PBEsol predicts that GeSi5Y4 [C2/m, No. 12] (-0.5% [001] uniaxial strain) has a volume of 20 Å³/atom. HSE06 gives PbSSe3Zn3 [P3m1, No. 156] a volume of 25 Å³/atom. PBEsol predicts that Al5As3P2 [Imm2, No. 44] has a volume of 22 Å³/atom. MACE-MPA-0+D3(BJ) (machine-learned potential) predicts that C6H11NO2 [Pna21] (at 8 GPa) has a volume of 7 Å³/atom.